First-principles data

Within r2SCAN+rVV10, a nanosheet of MnSbTe (P3m1) (1-layer-thick film) is found to have an energy of cleavage of 0.60 J/m².

A nanosheet of scandium bromide (ScBr3) (R-3) (2-layer-thick film) was studied in rVV10, where its energy of cleavage equals 0.26 J/m².

A nanosheet of Pt2S3Se (P21/m) (1-layer-thick film) was studied in r2SCAN+D3(BJ), where its energy of cleavage equals 0.40 J/m².

A sheet of GeP (P-3m1) (3 layers) was studied in r2SCAN+D3(BJ), where its energy of cleavage equals 0.30 J/m².

A nanosheet of InSiTe3 (C2/m) (1-layer-thick film) was studied in MACE-MPA-0+D3(BJ) (machine-learned potential), where its energy of cleavage equals 0.39 J/m².

A nanosheet of Hf3SSe9Zr2 (Cm) (2-layer-thick film) was studied in r2SCAN+D3(BJ), where its energy of cleavage equals 0.37 J/m².

Within r2SCAN+D3(BJ), a nanosheet of Hf2Se8TiZr (P2) (2-layer-thick film) is found to have an energy of cleavage of 0.37 J/m².

A nanosheet of BaBi2O4 (R-3m) (1-layer-thick film) was studied in rVV10, where its energy of cleavage equals 0.42 J/m².